Calculated properties

Formula & Symmetry & Theory & Remark & Mixing enthalpy with respect to F-43m BN and F-43m AlN [meV atom⁻¹] \\
\hline
Al3BN4 & P-43m & PBE+D3(BJ) & - & 213.2 \\
AlBN2 & P-4m2 & r2SCAN & doubtful: the cell and its end members may not have kept one structure & 348.8 \\